Task: estimate the optPBE-vdW result for BaSrAu2P2 [I-4m2] (1 + 1 superlattice).
Answer: near-Fermi-level density of states (DOS, window half-width ≈ 0.4 eV) 0.282 states/eV per atom

Q: What does mBEEF give for CrRu2Ga2 [I4/mmm, No. 139]?
A: The near-Fermi-level density of states (DOS, window half-width ≈ 0.4 eV) is 0.486 states/eV per atom, the near-EF spin polarization is 60.31 % and the highest spin magnetic moment among all atomic sites is 2.667 μ_B.